[r2SCAN] PtSnO4 in No. 109: largest linear electro-optic coefficient = 4.15 pm/V, maximum electro-optic figure of merit n³r = 71.2 pm/V, max. EO figure of merit n³r/εr (εr parallel to the field) = 6.29 pm/V
[r2SCAN + spin-orbit coupling] CsSn2Br5 in No. 140, hole-type charge carriers: Seebeck coefficient (1e+18 cm⁻³ doping, 300 K) = 710 μV/K, Seebeck coefficient (1e+19 cm⁻³ doping, 300 K) = 512 μV/K, Seebeck coefficient (1e+20 cm⁻³ doping, 300 K) = 315 μV/K, Seebeck coefficient (1e+21 cm⁻³ doping, 300 K) = 131 μV/K
[r2SCAN + spin-orbit coupling] CaMgSn in Pnma (remark: The undoped crystal's own electrons and holes change the coefficient by 10 μV/K or more up to 10²⁰ per cm³ at 300 K, up to 10²⁰ at 600 K and up to 10²⁰ at 900 K, and the second set's often at heavier doping and lower temperature too. Those values, of which some even have their sign reversed, hang on the overlap, and on giving electrons and holes the same relaxation time. r2SCAN can close a real gap. HSE06 gives these bands no gap): Seebeck tensor component Saa at 300 K without doping = 33 μV/K, Seebeck tensor component Saa at 600 K without doping = 36 μV/K, Seebeck tensor component Saa at 900 K without doping = 29 μV/K, undoped thermopower at 300 K with ∇T along b = -72 μV/K, undoped thermopower at 600 K with ∇T along b = -85 μV/K, undoped thermopower at 900 K with ∇T along b = -83 μV/K
[r2SCAN] Gd3CuSiS7 in No. 173: root-mean-square displacement of Gd along one axis at 298 K = 0.085 Å, root-mean-square displacement of Cu along one axis at 298 K = 0.104 Å, root-mean-square displacement of Si along one axis at 298 K = 0.079 Å, root-mean-square displacement of S along one axis at 298 K = 0.086 Å
[r2SCAN and r2SCAN+rVV10] CaSc2Te4 in P2/m: electronic contribution to the dielectric constant = 8.91, ionic dielectric constant = 8.76, RI = 2.98, optical anisotropy Δn = 0.543, sub-gap reflectivity R = 0.248, electronic polarizability αe = 37.7 Å³ per formula unit
[r2SCAN+rVV10] LiBaBi in P63/mmc: rms thermal displacement of Li atoms parallel to c at 298 K = 0.209 Å, root-mean-square displacement of lithium perpendicular to the c axis at 298 K = 0.130 Å, rms thermal displacement of Ba atoms parallel to c at 298 K = 0.111 Å, root-mean-square displacement of barium perpendicular to the c axis at 298 K = 0.119 Å, rms thermal displacement of Bi atoms parallel to c at 298 K = 0.132 Å, root-mean-square displacement of bismuth perpendicular to the c axis at 298 K = 0.099 Å
[r2SCAN+U] SnMo(PO4)2 in No. 12: enthalpy of formation = -2.2 eV per atom
[HSE06 + spin-orbit coupling] MgCd2Se2S in No. 36, hole-type charge carriers: Seebeck coefficient (1e+18 cm⁻³ doping, 900 K) = 713 μV/K, Seebeck coefficient (1e+19 cm⁻³ doping, 900 K) = 515 μV/K, Seebeck coefficient (1e+20 cm⁻³ doping, 900 K) = 319 μV/K, Seebeck coefficient (1e+21 cm⁻³ doping, 900 K) = 146 μV/K
[r2SCAN] Mg3ZnSe4 in No. 215: hole Fröhlich polaron binding energy = 60 meV, electron Fröhlich polaron binding energy = 25 meV
[r2SCAN+rVV10] Cs4Bi2CdCl12 in R-3m: enthalpy of formation = -1.8 eV per atom
[r2SCAN] gallium antimonide-I: Fröhlich effective mass for holes = 0.26 m_e, Fröhlich effective mass for electrons = 0.028 m_e
[HSE06 + spin-orbit coupling] ScAlCO in No. 166, negative charge carriers (e⁻): Seebeck coefficient (1e+18 cm⁻³ doping, 900 K) = -666 μV/K, Seebeck coefficient (1e+19 cm⁻³ doping, 900 K) = -490 μV/K, Seebeck coefficient (1e+20 cm⁻³ doping, 900 K) = -294 μV/K, Seebeck coefficient (1e+21 cm⁻³ doping, 900 K) = -108 μV/K
[HSE06 + spin-orbit coupling] RbCO2N5 in Cc, electrons (remark: The electrons are so heavy that they may hop rather than move in bands, which the calculation assumes): peak relaxation-time-normalized power factor at 300 K = 6.8 ×10¹⁰ W/(m K² s), peak relaxation-time-normalized power factor at 600 K = 6.0 ×10¹⁰ W/(m K² s), peak relaxation-time-normalized power factor at 900 K = 4.8 ×10¹⁰ W/(m K² s)
[r2SCAN] CuTh2(PO4)3 in No. 15: root-mean-square displacement of Cu along one axis at 0 K = 0.054 Å, root-mean-square displacement of Th along one axis at 0 K = 0.028 Å, root-mean-square displacement of P along one axis at 0 K = 0.040 Å, root-mean-square displacement of O along one axis at 0 K = 0.062 Å
[r2SCAN+U] MgNiO2 in No. 141: root-mean-square displacement of Mg along one axis at 0 K = 0.047 Å, root-mean-square displacement of Ni along one axis at 0 K = 0.037 Å, root-mean-square displacement of O along one axis at 0 K = 0.051 Å
[r2SCAN] Y3CuSnS7 in No. 173: static relative permittivity = 15